Calculated properties

| Compound | Symmetry | Method | Heat of formation [eV atom⁻¹] |
|---|---|---|---|
| tetragonal PrPdIn5 | P4/mmm, no. 123 | r²SCAN+rVV10 | -0.56 |